Within transition-state theory on HSE06-D3(BJ)//r2SCAN+rVV10, the reaction Si2H6(g) + H* → SiH3* + SiH4(g) (exchange with a surface group; the molecule's Si atom gives one of its own H atoms to the leaving group, and takes the surface's) at a surface Ge atom next to Si on H-covered Si(001)-2×1 (2.36 nm² cell) (remark: not checked against measurements; a higher saddle may lie on the way) is found to have a log₁₀ of the rate of crossing the barrier from the gas, per free site, in s⁻¹, at p = 1 Torr and T = 400 °C of -8.1, a log₁₀ of the rate of crossing the barrier from the gas, per free site, in s⁻¹, at p = 1 Torr and T = 600 °C of -5.5, a log₁₀ of the rate of crossing the barrier from the gas, per free site, in s⁻¹, at p = 1 Torr and T = 800 °C of -3.8, a log₁₀ of the rate of crossing the barrier from the gas, per free site, in s⁻¹, at p = 1 Torr and T = 1000 °C of -2.6, a base-10 logarithm of the rate constant (s⁻¹) at 400 °C, with the adsorbed state as the initial state of -1.1 and a base-10 logarithm of the rate constant (s⁻¹) at 600 °C, with the adsorbed state as the initial state of 2.1.

The etch step (*O)2SiF2 + H2O(g) → (*O)SiF2(OH) + *OH (H2O breaking the Si-O back bond) on a-SiO₂ with 4.1 OH/nm² (initial first coordination shell of one Si: F at 1.58, 1.58 Å and O at 1.59, 1.61 Å, in-plane cell area 1.45 nm²) was studied in transition-state theory on r2SCAN+rVV10 (remark: this method missed its lab check on barriers; one patch of a glass that a learned potential made; one site of one small amorphous model; the reference surface relaxed to a lower form; the surface is metastable, as it has a lower form), where its log10 of the rate per vacant site in s⁻¹ for barrier crossing from the gas phase, 1 Torr and 25 °C equals -7.7, its log10 of the rate per vacant site in s⁻¹ for barrier crossing from the gas phase, 1 Torr and 250 °C equals -3.7, its log10 of the rate per vacant site in s⁻¹ for barrier crossing from the gas phase, 1 Torr and 600 °C equals -1.4, its base-10 logarithm of the forward rate constant in s⁻¹ at 25 °C, with the adsorbed state as the initial state equals -3.0, its base-10 logarithm of the forward rate constant in s⁻¹ at 250 °C, with the adsorbed state as the initial state equals 3.7 and its base-10 logarithm of the forward rate constant in s⁻¹ at 600 °C, with the adsorbed state as the initial state equals 7.3.

Within transition-state theory on r2SCAN+rVV10, the etch step (*Si)2SiCl2 + Cl2(g) → (*Si)SiCl3 + *SiCl (Cl2 breaking the Si-Si back bond; once the site has reacted with 1 Cl2) on Cl-terminated Si(100)-(2×1), one Cl per dimer atom (lateral cell area of 1.18 nm²) (remark: this method missed its lab check on barriers; a lower path may exist; includes the strain of a crowded layer) is found to have a log10 of the rate per vacant site in s⁻¹ for barrier crossing from the gas phase, 1 Torr and 25 °C of -5.4, a log10 of the rate per vacant site in s⁻¹ for barrier crossing from the gas phase, 1 Torr and 250 °C of -2.1, a log10 of the rate per vacant site in s⁻¹ for barrier crossing from the gas phase, 1 Torr and 600 °C of -0.2, a base-10 logarithm of the forward rate constant in s⁻¹ at 25 °C, with the adsorbed state as the initial state of 1.1 and a base-10 logarithm of the forward rate constant in s⁻¹ at 250 °C, with the adsorbed state as the initial state of 5.6.

Within transition-state theory on rev-vdW-DF2//r2SCAN+rVV10, the reaction PH3(g) + H* → PH2* + H2(g) (exchange with a surface group; the molecule's H atom bonds to the surface group's H atom, and the rest of the molecule stays on the surface) at a surface P atom on GaP(001)-(2×2), H-covered (one hydrogen bonded to each dimer, in-plane cell area 1.18 nm²) (remark: not checked against measurements) is found to have a log₁₀ of the rate of crossing the barrier from the gas, per free site, in s⁻¹, at p = 1 Torr and T = 400 °C of -9.0, a log₁₀ of the rate of crossing the barrier from the gas, per free site, in s⁻¹, at p = 1 Torr and T = 550 °C of -6.9, a log₁₀ of the rate of crossing the barrier from the gas, per free site, in s⁻¹, at p = 1 Torr and T = 700 °C of -5.4, a base-10 logarithm of the rate constant (s⁻¹) at 400 °C, with the adsorbed state as the initial state of -1.5 and a base-10 logarithm of the rate constant (s⁻¹) at 550 °C, with the adsorbed state as the initial state of 0.8.